{"formula": "Pd5S2 (100)", "sg": "C2/c", "xc": "the study of adsorption in HSE06 (starting from r2SCAN's structures)", "adsorption energy of H by HSE06 [eV]": -0.31, "adsorption energy of S by HSE06 [eV]": -0.275, "adsorption energy of H less that of S by HSE06 [eV]": -0.03}
{"formula": "cubic NiO (100)", "xc": "the study of adsorption in HSE06 (starting from r2SCAN's structures)", "adsorption energy of H by HSE06 [eV]": 1.07}
{"formula": "Bi6TeO12 (11-20)", "sg": "R-3", "xc": "the study of adsorption in HSE06 (starting from r2SCAN's structures)", "adsorption energy of H by HSE06 [eV]": 0.26}
{"formula": "Mg2Si", "sg": "Fm-3m", "case": "(111) surface", "xc": "the study of adsorption in HSE06 (starting from r2SCAN's structures)", "remark": "at this coverage", "adsorption energy of H by HSE06 [eV]": 0.96}
{"formula": "Re2B3", "sg": "P63/mmc", "case": "(10-10) surface", "xc": "the study of adsorption in HSE06 (starting from r2SCAN's structures)", "adsorption energy of H by HSE06 [eV]": -1.032, "adsorption energy of CO by HSE06 [eV]": -2.59, "adsorption energy of H less that of CO by HSE06 [eV]": 1.56}
{"formula": "Mn5Sr5O13 (110)", "sg": "P4/m", "xc": "the study of adsorption in HSE06 (starting from r2SCAN's structures)", "adsorption energy of H by HSE06 [eV]": -1.11}
{"formula": "HfThN2 (10-14)", "sg": "R-3m", "xc": "the study of adsorption in HSE06 (starting from r2SCAN's structures)", "adsorption energy of H by HSE06 [eV]": -0.74, "adsorption energy of S by HSE06 [eV]": -2.25, "adsorption energy of H less that of S by HSE06 [eV]": 1.50}
{"formula": "Sn3BaO4 (100)", "sg": "P2_1/c", "case": "slab: large", "xc": "the study of adsorption in HSE06 (starting from r2SCAN+rVV10's structures)", "adsorption energy of H by HSE06 [eV]": 0.72}